Task: estimate the transition-state theory on r2SCAN+rVV10 result for the reaction O-H* + Hf(NMe2)4 → O-Hf(NMe2)3* + HNMe2 (Hf(NMe2)4 = tetrakis(dimethylamido)hafnium) at a full inhibitor layer of butylphosphonic acid (bound by BuPO3H2 + OH* → PC4H10O3* + H2O; 5.6 per nm²), less one molecule per cell, on Cu2O(100) with 5.6 bridging OH per nm² (a model of copper's native oxide) (1.43 nm² cell, gas at 10 Pa) (remark: not checked against measurements; a surface atom is drawn up, over an unknown barrier; from a constrained structure, not a true saddle; the reference layer relaxed to a lower form; with estimated vibrations).
Answer: log10 of the forward prefactor in s⁻¹ at 250 °C, with the adsorbed state as the initial state 9.9 and common logarithm of the forward reaction rate coefficient (per second, from the adsorbed state) at 250 °C -52.6

Task: estimate the transition-state theory on r2SCAN+rVV10 result for the reaction MoO2Cl2 → MoOCl2* + O* on clean TiC(100) surface (at a gas pressure of 10 Pa, in a 1.21 nm² simulation cell) (remark: this method missed its lab check on sticking probabilities; a higher saddle may lie on the way; with estimated vibrations).
Answer: log10 of the forward prefactor in s⁻¹ at 250 °C, with the adsorbed state as the initial state 13.8 and common logarithm of the forward reaction rate coefficient (per second, from the adsorbed state) at 250 °C -4.1

Task: estimate the transition-state theory on r2SCAN+rVV10 result for the reaction Ru(tmm)(CO)3 → C7H5O3Ru* + H* (by C-H scission; Ru(tmm)(CO)3 = tricarbonyl(trimethylenemethane)ruthenium) at a full inhibitor layer of acetylacetone (enol) (bound by Hacac → C5H7O2* + ½ H2; 2.7 per nm²) on bare tungsten(110) (at a gas pressure of 10 Pa, in a 1.48 nm² simulation cell) (remark: not checked against measurements; from a constrained structure, not a true saddle; the top may be a constrained point on the way into the layer; with estimated vibrations).
Answer: log10 of the forward prefactor in s⁻¹ at 250 °C, with the adsorbed state as the initial state 9.8 and common logarithm of the forward reaction rate coefficient (per second, from the adsorbed state) at 250 °C -13.7

Q: What does transition-state theory on r2SCAN+rVV10 give for the reaction O-H* + Ru(tmm)(CO)3 → O-Ru(CO)3(tmm·H)* (Ru(tmm)(CO)3 = tricarbonyl(trimethylenemethane)ruthenium) at a full inhibitor layer of acetic acid (bound by AcOH + OH* → C2H3O2* + H2O; 3.4 per nm²) on a-WO₃ with 4.1 OH/nm² (W native oxide model) (at a gas pressure of 10 Pa, in a 1.46 nm² simulation cell) (remark: not checked against measurements; an unconfirmed saddle; one patch of a glass that a learned potential made; with estimated vibrations)?
A: The log10 of the forward prefactor in s⁻¹ at 250 °C, with the adsorbed state as the initial state is 13.0 and the common logarithm of the forward reaction rate coefficient (per second, from the adsorbed state) at 250 °C is 0.4.

Task: estimate the transition-state theory on r2SCAN+rVV10 result for the reaction Si-H* + Si3H8 → Si-SiH2(SiH3)* + SiH4 on silicon (100) surface, 2×1 dimer reconstruction, with one hydrogen atom on each dimer atom (at a gas pressure of 10 Pa, in a 1.18 nm² simulation cell) (remark: this method missed its lab check on sticking probabilities; with estimated vibrations).
Answer: log10 of the forward prefactor in s⁻¹ at 250 °C, with the adsorbed state as the initial state 11.9 and common logarithm of the forward reaction rate coefficient (per second, from the adsorbed state) at 250 °C -9.0

Q: What does transition-state theory on r2SCAN+rVV10 give for the reaction MoO2Cl2 → MoO2Cl* + Cl* at a full inhibitor layer of butylamine (bound by BuNH2 → C4H10N* + ½ H2; 5.6 per nm²) on bare TiN(100) (1.78 nm² cell, gas at 10 Pa) (remark: not checked against measurements; from a constrained structure, not a true saddle; the inhibitors move aside, over an unknown barrier; the rate leaves out the wait in a deeper state, so may be far too fast; the top may be a constrained point on the way into the layer; with estimated vibrations)?
A: The log10 of the forward prefactor in s⁻¹ at 400 °C, with the adsorbed state as the initial state is 12.2 and the common logarithm of the forward reaction rate coefficient (per second, from the adsorbed state) at 400 °C is 10.2.

Task: estimate the transition-state theory on r2SCAN+rVV10 result for the reaction AlMe2(OiPr) → AlMe(OiPr)* + Me* (AlMe2(OiPr) = isopropoxodimethylaluminium) on bare copper(111) (at a gas pressure of 10 Pa, in a 0.88 nm² simulation cell) (remark: this method missed its lab check on sticking probabilities).
Answer: log10 of the forward prefactor in s⁻¹ at 250 °C, with the adsorbed state as the initial state 12.6 and common logarithm of the forward reaction rate coefficient (per second, from the adsorbed state) at 250 °C 9.5

Task: estimate the transition-state theory on r2SCAN+rVV10 result for the reaction [C5HF6O2]* + Mo(CO)6 → [C5HF6O2]Mo(CO)5* + CO at a full inhibitor layer of hexafluoroacetylacetone (enol) (bound by Hhfac → C5HO2F6* + ½ H2; 2.6 per nm²) on bare molybdenum(110) (at a gas pressure of 10 Pa, in a 1.54 nm² simulation cell) (remark: not checked against measurements; a higher saddle may lie on the way; an unconfirmed saddle; with estimated vibrations).
Answer: log10 of the forward prefactor in s⁻¹ at 250 °C, with the adsorbed state as the initial state 10.4 and common logarithm of the forward reaction rate coefficient (per second, from the adsorbed state) at 250 °C -22.5

Task: estimate the transition-state theory on r2SCAN+rVV10 result for the reaction RuCpEt(CO)2 → Ru(C5H5)Et(CO)* + CO* (RuCpEt(CO)2 = dicarbonyl(cyclopentadienyl)(ethyl)ruthenium) at a full inhibitor layer of aniline (bound by aniline → C6H6N* + ½ H2; 1.9 per nm²) on bare ruthenium(0001) (at a gas pressure of 10 Pa, in a 1.57 nm² simulation cell) (remark: not checked against measurements; the inhibitors move aside, over an unknown barrier; with estimated vibrations).
Answer: log10 of the forward prefactor in s⁻¹ at 250 °C, with the adsorbed state as the initial state 13.1 and common logarithm of the forward reaction rate coefficient (per second, from the adsorbed state) at 250 °C 12.3

Task: estimate the transition-state theory on r2SCAN+rVV10 result for the reaction [C2H3O2]* + MoCl5 → Cl* + [C2H3O2]MoCl4* at a full inhibitor layer of acetic acid (bound by AcOH + OH* → C2H3O2* + H2O; 4.1 per nm²), less one molecule per cell, on a-TiO₂ with a surface OH coverage of 4.1 per nm² (at a gas pressure of 10 Pa, in a 1.46 nm² simulation cell) (remark: not checked against measurements; an unconfirmed saddle; one patch of a glass that a learned potential made; other bonds change too; with estimated vibrations).
Answer: log10 of the forward prefactor in s⁻¹ at 400 °C, with the adsorbed state as the initial state 13.2 and common logarithm of the forward reaction rate coefficient (per second, from the adsorbed state) at 400 °C 4.4

Task: estimate the transition-state theory on r2SCAN+rVV10 result for the reaction MoO2Br2 → MoO2Br* + Br* on a-HfO₂ with a surface OH coverage of 6.7 per nm² (at a gas pressure of 10 Pa, in a 1.19 nm² simulation cell) (remark: this method missed its lab check on sticking probabilities; a lower path may exist; one patch of a glass that a learned potential made; other bonds change too; the saddle may be that of another motion; with estimated vibrations).
Answer: log10 of the forward prefactor in s⁻¹ at 250 °C, with the adsorbed state as the initial state 13.0 and common logarithm of the forward reaction rate coefficient (per second, from the adsorbed state) at 250 °C 6.6

Q: What does transition-state theory on r2SCAN+rVV10 give for the reaction [C5H7O2]* + Mo(NtBu)2(NMe2)2 → NMe2* + [C5H7O2]Mo(NtBu)2(NMe2)* (Mo(NtBu)2(NMe2)2 = bis(tert-butylimido)bis(dimethylamido)molybdenum) at a full inhibitor layer of acetylacetone (enol) (bound by Hacac + OH* → C5H7O2* + H2O; 3.6 per nm²), less one molecule per cell, on amorphous Al2O3 with 7.2 OH per nm² (1.11 nm² cell, gas at 10 Pa) (remark: not checked against measurements; a lower path may exist; crowded by its periodic images; one patch of a glass that a learned potential made; the slab has a lower form; with estimated vibrations)?
A: The log10 of the forward prefactor in s⁻¹ at 250 °C, with the adsorbed state as the initial state is 8.4 and the common logarithm of the forward reaction rate coefficient (per second, from the adsorbed state) at 250 °C is -18.0.

Task: estimate the transition-state theory on r2SCAN+rVV10 result for the reaction O-H* + Ru(EtCp)2 → O-Ru(EtCp)* + EtCpH (Ru(EtCp)2 = bis(ethylcyclopentadienyl)ruthenium) at a full inhibitor layer of aniline (bound by aniline + OH* → C6H6N* + H2O; 3.6 per nm²) on native cobalt oxide, modelled as wurtzite CoO(0001) with 5.7 bridging OH/nm² (at a gas pressure of 10 Pa, in a 1.40 nm² simulation cell) (remark: not checked against measurements; a higher saddle may lie on the way; an unconfirmed saddle; other bonds change too; with estimated vibrations).
Answer: log10 of the forward prefactor in s⁻¹ at 250 °C, with the adsorbed state as the initial state 13.3 and common logarithm of the forward reaction rate coefficient (per second, from the adsorbed state) at 250 °C -16.8

Task: estimate the transition-state theory on r2SCAN+rVV10 result for the reaction Mo(PhEt)2 → Mo(PhEt)* + PhEt (Mo(PhEt)2 = bis(ethylbenzene)molybdenum) at a full inhibitor layer of acetic acid (bound by AcOH + NH2* → C2H3O2* + NH3; 4.3 per nm²), less one molecule per cell, on amorphous Si₃N₄ surface with 4.3 NH₂ nm⁻² and 4.3 NH nm⁻² (at a gas pressure of 10 Pa, in a 1.16 nm² simulation cell) (remark: not checked against measurements; from a constrained structure, not a true saddle; its edge-sharing tetrahedra may be unusually reactive; one patch of a glass that a learned potential made; the slab has a lower form; the true top may be higher; with estimated vibrations).
Answer: log10 of the forward prefactor in s⁻¹ at 250 °C, with the adsorbed state as the initial state 11.1 and common logarithm of the forward reaction rate coefficient (per second, from the adsorbed state) at 250 °C -8.3

Task: estimate the transition-state theory on r2SCAN+rVV10 result for the reaction [C6H4N3]* + MoCl5 → Cl* + [C6H4N3]MoCl4 at a full inhibitor layer of benzotriazole (bound by benzotriazole + OH* → C6H4N3* + H2O; 2.1 per nm²) on a-SiO₂ with a surface OH coverage of 4.1 per nm² (at a gas pressure of 10 Pa, in a 1.45 nm² simulation cell) (remark: not checked against measurements; from a constrained structure, not a true saddle; one patch of a glass that a learned potential made; the slab has a lower form; with estimated vibrations).
Answer: log10 of the forward prefactor in s⁻¹ at 400 °C, with the adsorbed state as the initial state 13.2 and common logarithm of the forward reaction rate coefficient (per second, from the adsorbed state) at 400 °C -2.3

Task: estimate the transition-state theory on r2SCAN+rVV10 result for the reaction Ru(C5H5)* + H2 → RuH* + CpH on hydroxylated monoclinic ZrO2(-111), with 4.5 bridging OH per nm², carrying the product of O-H* + RuCp2 → O-Ru(C5H5)* + CpH (at a gas pressure of 10 Pa, in a 1.33 nm² simulation cell) (remark: not checked against measurements; a lower path may exist; the precursor's own reaction is doubtful; with estimated vibrations).
Answer: log10 of the forward prefactor in s⁻¹ at 250 °C, with the adsorbed state as the initial state 11.2 and common logarithm of the forward reaction rate coefficient (per second, from the adsorbed state) at 250 °C -9.4